DFT results

Formula	Symmetry	Functional	Remark	Formation energy [eV/atom]	experimental value
ScMnGe	P4/nmm	DFT (LDA)	-	-0.58	-
PtCu₄Ni₂	P1̄	DFT (r2SCAN)	-	-0.03	-
Ga₄Al₄As₆BiSb	Pm	DFT (PBEsol)	-	-0.23	-
Co₃Fe₅	Pmm2	DFT (r2SCAN)	-	0.07	-
Sc₂RuAu	Pm3̄m	DFT (r2SCAN)	-	-0.79	-
TiTa₂Mo	Immm	RPA@r²SCAN	-	-0.04	-
Mo₂SnS₂Se₄	P3m1	rVV10	-	-0.42	-
Hf3Zr2TaN6	P3m1	SOGGA11	-	-1.69	-
ZrNiAl-type GdPdAl	-	hybrid DFT (HSE06)	-	-0.93	-
Pd₅CuP	P4/mmm	RPA@PBEsol	doubtful: it includes the strain energy of another functional's geometry	-0.32	-
TlF	Cmcm	rev-vdW-DF2	-	-1.78	TlF (Pbcm): formation enthalpy = -325 kJ/mol (298 K)
La2NiGa10	I4/mmm	DFT (r2SCAN)	-	-0.55	-
Os₅Sn₂Si	I4/mmm	BEEF-vdW	doubtful: it includes the strain energy of another functional's geometry	0.41	-
Li₂SnF₆	P321	hybrid DFT (HSE06)	doubtful: it includes the strain energy of another functional's geometry	-2.84	-
YLuCu2Te4	P2/m	DFT (r2SCAN)	-	-1.03	-
Pt₄SiGe₃	Pm	MACE-MPA-0 (machine-learned potential)	-	-0.53	-